Calculated properties

compound  space group  case  theory  calculated E$_{g}$ [eV]  expt.
Pb$_{2}$Sn$_{4}$Se$_{5}$Te  P3m1  -  PBEsol  0.22  -
InBi  P4/nmm  ε$_{biax}$ = +0.8% in the (110) plane  HSE12  0.00  -
CaTiF6  Fm-3m  +2% biaxial strain in the (001) plane, other dimensions held  r²SCANh  6.42  -
C7H4Br2O  P21/m  +1.5% biaxial strain in the (010) plane  r²SCAN+D3(BJ)  2.03  -
Bi$_{2}$Sb$_{2}$Te$_{3}$S$_{3}$  Pm  -  optB88-vdW  0.25  -
PbZnSe2  R-3m  at 1.5 GPa  r²SCAN  0.00  -
FeSn$_{5}$  I4/mcm  -  HSE12  0.00  -
Se  C222$_{1}$  uniaxially strained by -1% along [010]  TASK  1.46  unstrained Se (P3121): band gap 1.74 eV
TiMo$_{2}$S$_{2}$Se$_{4}$  P3m1  uniaxially strained by -3% along [1-100]  HSE06+D3(BJ)  0.00  -
La3O8  P-62m  -  HSE06  0.00  -
Sn$_{3}$Hg$_{3}$S$_{2}$Te$_{4}$  Pm  -  HSE06  0.00  -
hexagonal Ta$_{2}$N  P-31m  uniaxially strained by +2.4% along [1-100]  HSE06  0.00  unstrained Ta2N (hexagonal, P63/mmc): band gap 0 eV (metallic, no gap)
SrZnSn  P-6m2  -  HSE03  0.00  -
BeZn$_{6}$Te$_{7}$  R3  -  PBEsol  1.57  -
Al$_{2}$Hf$_{2}$O$_{7}$  C2/m  -  QSGW  6.64  -
Ca$_{2}$Y$_{2}$O$_{4}$IBr  P4mm  -  BEEF-vdW  2.98  -
CdHg$_{3}$Zn$_{4}$Se$_{8}$  P3m1  ε$_{biax}$ = -1.6% in the (10-10) plane  Hartree-Fock  6.51  -
half-Heusler TiPtGe  -  +2.4% shear deformation between [001] and [110]  SCAN+rVV10  1.09  -
Al$_{2}$GaSe$_{3}$  C2/m  -  revM06  3.79  -
Mg$_{3}$HgZn$_{4}$Se$_{8}$  P3m1  -3% (0001) biaxial strain, out-of-plane dimension fixed  BEEF-vdW  0.61  -
Ca$_{2}$Cu$_{2}$Cr$_{2}$TeS$_{5}$  Pm  -  HSEsol  1.28  -
MnIrPt$_{6}$  I4/mmm  -  v2-sregTM  0.00  -
monoclinic BaCaGeS4  P2_1/m  uniaxial [100] strain of -3%  GW (G₀W₀@r²SCAN)  4.26  -
MoIr$_{3}$Pt$_{2}$  C2/m  lattice parameters set to MoIr$_{3}$Co$_{2}$ values  HSE06  0.00  -